Crystal  Functional  Spin-state energy of the triplet with respect to the singlet [kJ mol⁻¹]
gaseous Mo(NH2NH)Cp2Cl  r2SCAN-D4//ωB97X-D3(BJ)  26.5